formula; symmetry; theory; mass per unit volume [g cm⁻³]; avg. NN distance rNN [Å]; lattice constant a [Å]; lattice constant c [Å]; average Pb-site bond length (12 nearest neighbors) [Å]
BaPbSn₂O₆; P4/mmm, #123; r2SCAN meta-GGA; 8.119; 2.223; 5.809; 4.109; 2.900